Calculated properties

When Tl-doped Si$_{3}$Ge (P-4m2, 1.5×10²¹ cm⁻³, 4.17% of Si sites substituted) (ordered alloy, periodic array of neutral dopants, site beside 2 Si and 2 Ge, at the undoped r2SCAN lattice, site symmetry mm2, no spin-orbit coupling) is calculated with TASK on r2SCAN geometries (remark: not checked against measurements; another form is close in energy, and other methods may prefer it; the band is ill-defined at some k-points; the Fermi level is uncertain), the Fermi level below the valence band edge is 0.435 eV and the Fermi level below the conduction band edge is 0.939 eV.
When BP (F-43m) with Be on 6.25% of the B sites (2.7×10²¹ cm⁻³) (periodic array of neutral dopants, at the undoped r2SCAN lattice, no spin-orbit coupling) is calculated with HSE06 on r2SCAN geometries (remark: not checked against measurements), the Fermi level below the valence band edge (undoped host with as many holes in rigid bands) is 0.554 eV and the density of states at the Fermi level (undoped host with as many holes in rigid bands) is 7.7e+21 per eV per cm³.